Computed values

According to rev-vdW-DF2, the formation of adsorbed Cp and SiCl₂ from adsorbed cyclo[CH(SiCl₂)CHCHCHCH] on silicon-terminated hexagonal MoSi₂(101̄1) has a stretched Si-C bond length in the TS geometry (bond breaking) of 2.80 Å, an absolute value of the transition-state imaginary frequency, frozen slab of 193 cm⁻¹, a transition-state net Bader charge of the adsorbate of -1.07 e and a zero-point energy correction to the forward activation energy of -0.05 eV. At the rev-vdW-DF2 level, the dissociation step *Si(CH₃)₃ → *Si(CH₃)₂ + *CH₃ on the (0001) facet of Ru shows a stretched Si-C bond length in the TS geometry (bond breaking) of 2.21 Å, an absolute value of the transition-state imaginary frequency, frozen slab of 136 cm⁻¹, a transition-state net Bader charge of the adsorbate of 0.18 e and a zero-point energy correction to the forward activation energy of -0.02 eV.